Calculated properties

- Mg2Pb2SnS5 (R3m), -2.4% uniaxial strain along [0001]: PBEsol lowest optical phonon frequency at Γ (imaginary shown as negative) 39.24 cm-1
- CaScCu2Pb2 (P-3m1): PBEsol lowest optical phonon frequency at Γ (imaginary shown as negative) 58.60 cm-1
- BaSrF4 (P4/mmm): PBEsol lowest optical phonon frequency at Γ (imaginary shown as negative) 106.7 cm-1, direction-averaged optical dielectric constant 2.357, polarization-averaged long-wavelength refractive index 1.535, ne − no 0.002
- RbK₅P₂ (P3m1): r2SCAN lowest optical phonon frequency at Γ (imaginary shown as negative) 51.11 cm-1
- Cd3Zn3S2Se4 (P3m1), -0.8% uniaxial strain along [1-100]: PET-OMat-S (machine-learned potential) lowest optical phonon frequency at Γ (imaginary shown as negative) 25.90 cm-1
- PbSe (P2₁/m), pressure: 1.5 GPa: LDA lowest optical phonon frequency at Γ (imaginary shown as negative) 28.04 cm-1
- IrZn2Ge (P63/mmc): SevenNet-l3i5 (machine-learned potential) lowest optical phonon frequency at Γ (imaginary shown as negative) 41.56 cm-1
- ReFeB₂ (Amm2), in the unit cell of MnFeB₂: SevenNet-l3i5 (machine-learned potential) lowest optical phonon frequency at Γ (imaginary shown as negative) 133.0 cm-1
- K4STe (R-3m): PBEsol lowest optical phonon frequency at Γ (imaginary shown as negative) 53.18 cm-1, direction-averaged optical dielectric constant 3.401, mean κ_lat (T = 300 K) 1.179 W/m-K, κL (⊥ c, 300 K) 1.175 W/m-K, c-axis lattice thermal conductivity at 300 K 1.186 W/m-K, lattice thermal conductivity (κxx + κyy + κzz)/3 at 300 K with one isotope per element 1.183 W/m-K
- SrLaPt₂Zn₂ (P3̄m1): HSE06 lowest optical phonon frequency at Γ (imaginary shown as negative) 54.04 cm-1
- Cs₂KCuF₆ double perovskite, -2.4% (111) biaxial strain, out-of-plane dimension fixed: HSE12 lowest optical phonon frequency at Γ (imaginary shown as negative) 68.87 cm-1
- K2Na2STe (P4mm): PET-OMat-S (machine-learned potential) lowest optical phonon frequency at Γ (imaginary shown as negative) 56.56 cm-1
- PtCu₄ (I4/m): HSE06 lowest optical phonon frequency at Γ (imaginary shown as negative) 126.8 cm-1
- SrLaO4 (Cm): MACE-MPA-0 (machine-learned potential) lowest optical phonon frequency at Γ (imaginary shown as negative) 99.50 cm-1
- Tl₂S (P3̄m1): optB86b-vdW (remark: doubtful: it relaxed to a cell whose proportions differ from the given one's by over 8%) lowest optical phonon frequency at Γ (imaginary shown as negative) 50.23 cm-1
- La₃AuGa₂ (P4/mmm), -0.75% (001) biaxial strain: PBEsol lowest optical phonon frequency at Γ (imaginary shown as negative) 51.97 cm-1